Simulation summary

## macedonite (PTO), Ca incorporated on the Ti sublattice
DD-RSH-CAM results
remark: a further charge may be stable
highest stable charge state: 0.00 e
lowest stable defect charge state: -2 e

## trimethylsilylated amorphous SiO2 (2.1 OSi(CH3)3 nm⁻², 2.1 OH nm⁻²), etch step (*O)3Si(OSi(CH3)3) + H2O(g) → (*O)3Si(OH) + Si(CH3)3(OH)(g) (H2O replacing OSi(CH3)3), Si center with Si-O distances of 1.59, 1.61, 1.65 and 1.65 Å before reaction, 1.59 Å bond cleaved, 1.45 nm² simulation cell
r²SCAN+rVV10 results
remark: this method missed its lab check on barriers; one patch of a glass that a learned potential made; one site of one small amorphous model
activation energy from the adsorbed state: 1.24 eV
transition-state energy minus the sum of the isolated reactant energies: 0.83 eV
activation energy of the reverse reaction starting from the adsorbed products: 1.10 eV
overall reaction barrier, taken as the greatest climb from any state to a later one on the energy profile including desorption: 1.24 eV

## GeSe2 in the amorphous state, reaction Ge-Se + HBr → Ge-Br + H-Se of one molecule with one Ge-Se bond, at one 2.51 Å bond picked as typical, with the attacked Ge bonded to 3 Se and 1 Ge, and the leaving Se to 3 Ge at angles of 105° and 111° to the bond
r²SCAN+rVV10 results
remark: a learned potential made the glass
ZPE(pre-reaction complex) − ZPE(free molecule) − ZPE(empty glass): 0.03 eV
ZPVE contribution to the reaction energy ΔE_r (w.r.t. the gas-phase reactant and guest-free glass): 0.05 eV

## 3C-silicon carbide (F-43m, No. 216), complex of B incorporated on the Si sublattice and B incorporated on the C sublattice, 3C polytype, charge -1, spin 1/2, about C3v symmetry, nucleus: Si with 4 C at 1.88 to 1.89 Å, 4.79 Å from the atom with the most spin, mean of 3 alike
DD-PBE0 on HSE06 geometries results
spin-up minus spin-down electron count in the atom's Voronoi cell: 0.003 electrons

## rutile-type GeO2(110) slab with 2.8 HF per nm² adsorbed on its originally bare surface, removal of one surface atom as H2O(g), 1.07 nm^2 surface supercell
HSE06//r²SCAN+rVV10 results
remark: not checked against measurements; an upper bound; sensitive to the slab's thickness
ΔE_removal at the most favorable site found, with any ligands drawn from the surface: 3.06 eV

## (110) surface of germanium with every outermost atom terminated by a single hydrogen atom, etch step (*Ge)(*GeH)2GeH + Br(g) → (*Ge)(*GeH)2Ge• + HBr(g) (Br• taking H), supercell cross-section 1.36 nm²
RPBE//r²SCAN+rVV10 results
remark: not checked against measurements; other bonds change too; without the halogen atom's spin-orbit coupling
ΣE(isolated products) − ΣE(isolated reactants): -0.95 eV
reaction energy from separated reactants to adsorbed products: -0.97 eV

## gallium(III) arsenide (F-43m, No. 216), Te_As at the Ga core of the perfect 60° dislocation, Burgers vector 1/2⟨110⟩, line along ⟨110⟩, glide plane (111), core structure: glide set, with a 5/7 ring and a single period, one defect per 16.0 Å of line
DFT-r2SCAN results
remark: this method missed its lab check in Si; includes the potential of a charged line, which depends on the cell
E_b to the dislocation (q = +1, E_b > 0 attractive): 0.33 eV

## Ga(C2H5)3···Br pre-reaction complex for gas-phase abstraction leading to Ga(C2H4)(C2H5)2 + HBr, spin multiplicity 2
PW6B95-D3(BJ)//ωB97X-D3(BJ) results
remark: not checked against measurements
relative enthalpy at 298 K (vs. separated reactants): -158.8 kJ/mol